{"formula": "a-SiO₂ (4.1 OH/nm²)", "case": "HfI4 adsorbed on a full inhibitor layer of bis(dimethylamino)dimethylsilane (bound by SiMe2(NMe2)2 + H* → SiC4H12N* + C2H7N; 2.1 per nm²), less one molecule per cell,, A = 1.45 nm² per cell", "xc": "transition-state theory on rev-vdW-DF2//r2SCAN+rVV10", "remark": "not checked against measurements; one patch of a glass that a learned potential made; the reference layer relaxed to a lower form; the slab has a lower form; with estimated vibrations", "Arrhenius E_des for intact molecular desorption at 250 °C [eV]": 0.56, "common logarithm of k_des in s⁻¹ for the molecularly adsorbed species leaving intact at 150 °C": 11.7, "common logarithm of k_des in s⁻¹ for the molecularly adsorbed species leaving intact at 250 °C": 13.0}
{"formula": "W(110) (clean surface)", "case": "triethylaluminium adsorbed on a full inhibitor layer of aniline (bound by aniline → C6H6N* + ½ H2; 2.0 per nm²), A = 1.48 nm² per cell", "xc": "transition-state theory on rev-vdW-DF2//r2SCAN+rVV10", "remark": "not checked against measurements; the inhibitors move aside, over an unknown barrier; with estimated vibrations", "Arrhenius E_des for intact molecular desorption at 250 °C [eV]": 1.83, "common logarithm of k_des in s⁻¹ for the molecularly adsorbed species leaving intact at 150 °C": -1.4, "common logarithm of k_des in s⁻¹ for the molecularly adsorbed species leaving intact at 250 °C": 2.8, "common logarithm of k_des in s⁻¹ for the molecularly adsorbed species leaving intact at 350 °C": 5.6}
{"formula": "1 ML H(fcc)/Ru(0001)", "case": "(cyclopentadienyl)tris(dimethylamido)hafnium adsorbed, A = 1.01 nm² per cell", "xc": "transition-state theory on rev-vdW-DF2//r2SCAN+rVV10", "remark": "not checked against measurements; a lower, reacted state exists; another reaction may be faster", "Arrhenius E_des for intact molecular desorption at 250 °C [eV]": 0.76, "common logarithm of k_des in s⁻¹ for the molecularly adsorbed species leaving intact at 150 °C": 10.1, "common logarithm of k_des in s⁻¹ for the molecularly adsorbed species leaving intact at 250 °C": 11.8, "common logarithm of k_des in s⁻¹ for the molecularly adsorbed species leaving intact at 350 °C": 13.0}
{"formula": "clean TiN(100) surface", "case": "MoF6 adsorbed, A = 1.16 nm² per cell", "xc": "transition-state theory on r2SCAN+rVV10", "remark": "not checked against measurements; a structure isn't fully relaxed", "Arrhenius E_des for intact molecular desorption at 250 °C [eV]": 4.86, "log10 A (s⁻¹), molecular desorption, 250 °C": 18.1, "common logarithm of k_des in s⁻¹ for the molecularly adsorbed species leaving intact at 150 °C": -39.7, "common logarithm of k_des in s⁻¹ for the molecularly adsorbed species leaving intact at 250 °C": -28.6, "common logarithm of k_des in s⁻¹ for the molecularly adsorbed species leaving intact at 350 °C": -21.1, "common logarithm of k_des in s⁻¹ for the molecularly adsorbed species leaving intact at 450 °C": -15.8}
{"formula": "amorphous Si₃N₄ film surface with NH₂ and NH site densities of 4.3 and 4.3 nm⁻², respectively", "case": "Mo(CO)6 adsorbed on a full inhibitor layer of HCOOH (bound by HCOOH + NH2* → CHO2* + NH3; 4.3 per nm²), A = 1.16 nm² per cell", "xc": "transition-state theory on r2SCAN+rVV10", "remark": "not checked against measurements; one patch of a glass that a learned potential made; the slab has a lower form; with estimated vibrations", "Arrhenius E_des for intact molecular desorption at 250 °C [eV]": 0.45, "log10 A (s⁻¹), molecular desorption, 250 °C": 16.4, "common logarithm of k_des in s⁻¹ for the molecularly adsorbed species leaving intact at 150 °C": 11.0, "common logarithm of k_des in s⁻¹ for the molecularly adsorbed species leaving intact at 250 °C": 12.1, "common logarithm of k_des in s⁻¹ for the molecularly adsorbed species leaving intact at 350 °C": 12.8}
{"formula": "a-Al₂O₃ (7.2 OH/nm²)", "case": "pinacolborane adsorbed, A = 1.11 nm² per cell", "xc": "transition-state theory on r2SCAN+rVV10", "remark": "not checked against measurements; includes a surface proton's move; one patch of a glass that a learned potential made; the slab has a lower form", "Arrhenius E_des for intact molecular desorption at 250 °C [eV]": 1.23, "log10 A (s⁻¹), molecular desorption, 250 °C": 18.5, "common logarithm of k_des in s⁻¹ for the molecularly adsorbed species leaving intact at 150 °C": 3.7, "common logarithm of k_des in s⁻¹ for the molecularly adsorbed species leaving intact at 250 °C": 6.6, "common logarithm of k_des in s⁻¹ for the molecularly adsorbed species leaving intact at 350 °C": 8.5, "common logarithm of k_des in s⁻¹ for the molecularly adsorbed species leaving intact at 450 °C": 9.8}
{"formula": "Cu(111) (clean surface)", "case": "bis(ethylcyclopentadienyl)ruthenium adsorbed on a full inhibitor layer of pyridine (bound by pyridine → C5H4N* + ½ H2; 4.7 per nm²), less one molecule per cell,, A = 1.48 nm² per cell", "xc": "transition-state theory on rev-vdW-DF2//r2SCAN+rVV10", "remark": "not checked against measurements; with estimated vibrations", "Arrhenius E_des for intact molecular desorption at 250 °C [eV]": 0.68, "common logarithm of k_des in s⁻¹ for the molecularly adsorbed species leaving intact at 150 °C": 10.1, "common logarithm of k_des in s⁻¹ for the molecularly adsorbed species leaving intact at 250 °C": 11.7, "common logarithm of k_des in s⁻¹ for the molecularly adsorbed species leaving intact at 350 °C": 12.7}
{"formula": "bare amorphous HfO₂ surface", "case": "tetrakis(dimethylamido)hafnium adsorbed, A = 1.19 nm² per cell", "xc": "transition-state theory on r2SCAN+rVV10", "remark": "one patch of a glass that a learned potential made; the adsorbed molecule has a nearly broken bond", "Arrhenius E_des for intact molecular desorption at 250 °C [eV]": 3.75, "log10 A (s⁻¹), molecular desorption, 250 °C": 23.3, "common logarithm of k_des in s⁻¹ for the molecularly adsorbed species leaving intact at 150 °C": -21.4, "common logarithm of k_des in s⁻¹ for the molecularly adsorbed species leaving intact at 250 °C": -12.9, "common logarithm of k_des in s⁻¹ for the molecularly adsorbed species leaving intact at 350 °C": -7.1, "common logarithm of k_des in s⁻¹ for the molecularly adsorbed species leaving intact at 450 °C": -2.9}